- single Ir adatom on fcc Co(100): RPBE distance to the closest Co atom at the energetically most favorable site 2.42 Å, adatom z coordinate at its ground-state site, with the clean surface's topmost atom at z = 0 1.65 Å, net Bader charge at the lowest-energy adsorption site -0.56 e, adatom spin moment magnitude (Hirshfeld) at the preferred adsorption site 1.37 μB